{"compound": "4H-SiC", "space_group": "P63mc", "system": "vacancy of Si next to interstitial H, 4H polytype, charge -1, spin 1, on the hexagonal site of Si, about C3v symmetry, nucleus: C with 4 Si at 1.88 to 1.90 Å, 2.97 Å from the atom with the most spin, mean of 3 alike", "method": "hybrid DFT (HSE06)", "carbon-13 contact hyperfine coupling [MHz]": 4.60, "b(¹³C) (where A∥ = a + 2b) [MHz]": 1.29, "net unpaired spin inside the atomic Voronoi polyhedron [electrons]": 0.022, "integrated s spin density inside the atomic PAW sphere [electrons]": 0.002, "integrated p spin density inside the atomic PAW sphere [electrons]": 0.013}